r²SCAN molecular dynamics gives one impact of a neutral 6.8 eV Xe atom on clean Pt(111) (projectile launched 45° from the normal, aimed to miss one top-layer platinum atom by 1.09 Å and another by 1.00 Å, 0 K substrate) (remark: not checked against measurements; one trajectory, not a mean) a number of unhealed bond breaks in the slab of 0.00.